Computed values

Task: estimate the rev-vdW-DF2 result for TiSn3S4Se4 [P3m1, no. 156] (remark: doubtful: the gap is so narrow that the bands may be inverted).
Answer: hole mass (harmonic mean over directions) 0.469 m_e

Task: estimate the r²SCAN result for Ag2GeCdCl6 [R3].
Answer: hole mass (harmonic mean over directions) 1.526 m_e

Q: What does TASK give for RbCsTe [P4/nmm, no. 129]?
A: The hole mass (harmonic mean over directions) is 2.195 m_e.

Task: estimate the LDA result for CsCdP [P-6m2, no. 187].
Answer: hole mass (harmonic mean over directions) 0.203 m_e

Q: What does r²SCAN give for AgZnInS3 [Cm] (remark: doubtful)?
A: The hole mass (harmonic mean over directions) is 1.078 m_e.

Task: estimate the MVS result for zinc metastannate [C2/m, no. 12] (remark: doubtful).
Answer: hole mass (harmonic mean over directions) 2.519 m_e

Q: What does HSE06 give for Rb2LaBiTe2S2 [P2/m, no. 10]?
A: The hole mass (harmonic mean over directions) is 0.912 m_e.

Task: estimate the r²SCAN result for BaBiSbO6 [P312, no. 149] (remark: doubtful).
Answer: hole mass (harmonic mean over directions) 5.079 m_e

Q: What does TASK give for SrAl2P2 [P6_3/mmc, no. 194]?
A: The hole mass (harmonic mean over directions) is 0.266 m_e.

Task: estimate the PBEsol result for TiSi2C3 [I-4m2, no. 119].
Answer: hole mass (harmonic mean over directions) 0.710 m_e, shear modulus (Hill average) 81.54 GPa, Young's modulus (Hill average) 215.4 GPa, elastic constant C11 406.9 GPa and elastic constant C12 50.52 GPa

Task: estimate the MVS result for CsLiTiF6 [P312, no. 149].
Answer: hole mass (harmonic mean over directions) 2.680 m_e

Q: What does r2SCAN+rVV10 give for Ca3In3S3I2Cl [Cm, no. 8]?
A: The hole mass (harmonic mean over directions) is 0.575 m_e, the highest zone-centre vibration of the computed cell is 260.1 cm⁻¹ and the energy of mixing from CaInSCl and CaInSI in the R3m structure is 1.263 meV/atom.

Q: What does r2SCAN+D3(BJ)-ATM give for ZnHfO3 [R-3, no. 148] (remark: doubtful)?
A: The hole mass (harmonic mean over directions) is 1.576 m_e.

Q: What does TASK give for Pb2AlTaO6 [Pmm2, no. 25]?
A: The hole mass (harmonic mean over directions) is 0.565 m_e.

Q: What does PBEsol give for CaB2SiO6 [R-3] (remark: doubtful)?
A: The hole mass (harmonic mean over directions) is 2.864 m_e.

Task: estimate the r²SCAN result for ordered In0.2Ga0.8N [I-4, no. 82].
Answer: hole mass (harmonic mean over directions) 0.327 m_e

Q: What does AK13 give for PtPbF6 [R-3, no. 148]?
A: The hole mass (harmonic mean over directions) is 2.639 m_e.

Q: What does HLE17 give for Ca2ThTe4 [Cmmm, no. 65]?
A: The hole mass (harmonic mean over directions) is 1.676 m_e.

Task: estimate the r2SCAN+D3(BJ) result for Au2In2Se3S [Pm, no. 6].
Answer: hole mass (harmonic mean over directions) 0.500 m_e

Task: estimate the mBEEF result for LiCuGa2O4 [P-6m2, no. 187] (remark: doubtful).
Answer: hole mass (harmonic mean over directions) 6.072 m_e

Task: estimate the mBJ result for potassium azide [R-3m, no. 166] (remark: doubtful).
Answer: hole mass (harmonic mean over directions) 3.617 m_e

Q: What does PBEsol give for hafnium germanate [P-42_1m, no. 113]?
A: The hole mass (harmonic mean over directions) is 1.968 m_e, the shear modulus (Hill average) is 113.5 GPa, the Young's modulus (Hill average) is 290.3 GPa, the elastic constant C11 is 282.5 GPa and the elastic constant C12 is 177.6 GPa.

Q: What does r²SCAN give for Sc2AlN3 [P2_1/m, no. 11]?
A: The hole mass (harmonic mean over directions) is 0.432 m_e, the shear modulus (Hill average) is 157.7 GPa, the Young's modulus (Hill average) is 383.3 GPa, the Poisson's ratio (Hill average) is 0.215 and the longitudinal speed of sound in a polycrystal is 10.15 km/s.

Q: What does PBEsol give for AgLiZnTe2 [P3m1]?
A: The hole mass (harmonic mean over directions) is 0.280 m_e.